DFT results

When Zr2InScC4 in Cmmm, No. 65 is calculated with optB88-vdW, the calculated band gap is 0.00 eV.